At the OFR2 level, Hg substituting for Al in Mg4AlSn (P4/mmm) (1 in 4) shows a density of states within about 0.4 eV of the Fermi level of 0.327 states/eV per atom.
At the r2SCAN+D3(BJ) level, the Cu8Sn (001) surface (I4/mmm, no. 139) (5.6 Å film) shows a density of states within about 0.2 eV of the Fermi level of 0.389 states/eV per atom.
At the r2SCAN level, the (10-10) surface of La2Pd3Zn6 (P-62m) (6.6 Å film) shows a density of states within about 0.2 eV of the Fermi level of 0.545 states/eV per atom.
At the r2SCAN level, Rb4IrO4 (C2/m) shows a lattice constant a of 9.689 Å, a lattice constant b of 6.519 Å and a lattice constant c of 6.379 Å.
At the r2SCAN level, BaSr3Pt4In8 (Cm, no. 8) shows a density of states within about 0.4 eV of the Fermi level of 0.390 states/eV per atom.
At the r2SCAN level, zinc replacing gallium (ZnGa) (site 3 of 3) in LaGa3 (C2/m, no. 12) (1 in 24) shows a lattice constant a of 11.52 Å, a lattice constant b of 4.261 Å, a lattice constant c of 7.298 Å, a mean distance from the doped site to its 5 nearest neighbours of 2.598 Å and a change in volume per atom of -0.235 %.
According to PBEsol, the (110) surface of YTi2Ru3 (P4/mmm) (8.8 Å film) (remark: doubtful) has a density of states within about 0.2 eV of the Fermi level of 0.907 states/eV per atom.
According to PBEsol, the Ti2CSb (10-10) surface (P63/mmc, no. 194) (11.1 Å film) (remark: doubtful: the cell isn't fully relaxed) has a surface energy of 2.3 J/m2.
At the PBEsol level, a neutral vanadium antisite on the zirconium site in HfZrV4 (F-43m, no. 216) (24-atom cell) shows a density of states within about 0.4 eV of the Fermi level of 1.824 states/eV per atom.
At the HSE06 level, zirconium replacing yttrium (ZrY) in YPtSi (Pnma, no. 62) (1 in 8) shows a density of states within about 0.4 eV of the Fermi level of 0.302 states/eV per atom.
According to HSE06, Pb8Sn4S9BrSe2 (P1, no. 1) (middle pair) has a theoretical widest gap near the Fermi level of 0.263 eV and a theoretical gap between filled and empty levels of 0.000 eV.
According to r2SCAN, the Mn5Ir (10-10) surface (P-62m, no. 189) (3.8 Å film) (remark: doubtful) has a density of states within about 0.2 eV of the Fermi level of 0.612 states/eV per atom, a spin polarisation near the Fermi level of 13.87 % and a largest spin moment on one atom of 3.599 μB.
According to PET-OMat-S (machine-learned potential), Sn3Ge2SiC2 (Pm) has a highest zone-centre vibration of the computed cell of 1029 cm⁻¹.
According to r2SCAN, a neutral vacancy on the boron sublattice (VB) (site 2 of 3) in Ta3W3B4 (C2, no. 5) (30-atom cell, from the pure elements) has a formation energy of 2.2 eV.
According to BEEF-vdW, zirconium replacing titanium (ZrTi) (6-fold site) in Ti10CuSb5 (C2, no. 5) (1 in 20) has a density of states within about 0.4 eV of the Fermi level of 0.989 states/eV per atom.
At the r2SCAN level, silicon replacing gallium (SiGa) (site 1 of 6) in Ga2NP (Cm, no. 8) (1 in 12) shows a lattice constant a of 18.06 Å, a lattice constant b of 3.552 Å, a lattice constant c of 5.740 Å, a mean distance from the doped site to its 3 nearest neighbours of 1.802 Å and a change in volume per atom of -0.347 %.